Calculated properties

Calculations on the reaction [AsO2(HO2)2]⁻ + H2O ⇌ [AsO2(HO2)2(OH)]²⁻ + H⁺ in aqueous solution (ligand, in any protonation state: peroxide) with ωB97M-V/SMD//B3LYP-D4 with 12 explicit outer waters (remark: this method missed its lab check; the method's mean absolute error on like measurements is 1.6 log units; a structure keeps a stray imaginary mode) yield a pKa at 25 °C of 10.0 and a standard Gibbs energy of reaction at 25 °C of 57.0 kJ/mol.

Calculations on the aqueous-phase deprotonation reaction [Ga(H3SiO4)(H2O)5]²⁺ → [Ga(H3SiO4)(OH)(H2O)4]⁺ + H⁺ (ligand, in any protonation state: silicate) with PBE0-D3(BJ)/SMD//B3LYP-D4 with 12 explicit outer waters (remark: the same calculation in ωB97M-V/SMD missed its lab check; the method's mean absolute error on like measurements is 2.2 log units) yield a pKa at 25 °C of 3.2.

Calculations on the aqueous acid–base equilibrium [WO(C2O4)(OH)2(H2O)] ⇌ H⁺ + [WO2(C2O4)(OH)(H2O)]⁻ (ligand, in any protonation state: oxalate) with ωB97M-V/SMD//B3LYP-D4 with 12 explicit outer waters (remark: this method missed its lab check; the method's mean absolute error on like measurements is 1.6 log units; a species often fell apart among outer waters; a structure keeps a stray imaginary mode) yield a pKa at 25 °C of -3.0 and a standard Gibbs energy of reaction at 25 °C of -16.9 kJ/mol.

Calculations on the ionization equilibrium [VO(O2)(H2O)4]⁺ ⇌ H⁺ + [VO(O2)(OH)(H2O)2] + H2O in aqueous media (ligand, in any protonation state: peroxide) with PBE0-D3(BJ)/SMD//B3LYP-D4 with 12 explicit outer waters (remark: the same calculation in ωB97M-V/SMD missed its lab check; the method's mean absolute error on like measurements is 2.2 log units) yield a pKa at 25 °C of 0.2.